FeNi₃Pt₄ (I4/mmm) was studied in DFT (r2SCAN), where its saturation magnetization equals 0.85 T and its DOS spin polarization at E_F equals -62 %.
Within DFT (r2SCAN), AgRhF5 (C2/c) is found to have a saturation magnetization of 0.12 T.